Computed values

According to DFT (r2SCAN), Ca₂LaMg₂ [Cmcm, No. 63] has a d(log moment)/d(log volume) of -0.24 and a hydrostatic bulk modulus of 25.7 GPa.
According to DFT (r2SCAN), SrMgAu4Sn2 [R-3m] has an ε2 at 0.5 eV excluding the intraband (Drude) term of 58, an ε2 at 0.75 eV excluding the intraband (Drude) term of 91, an ε2 at 1 eV excluding the intraband (Drude) term of 61, an ε2 at 1.25 eV excluding the intraband (Drude) term of 31, an ε2 at 1.5 eV excluding the intraband (Drude) term of 23 and an ε2 at 2 eV excluding the intraband (Drude) term of 17.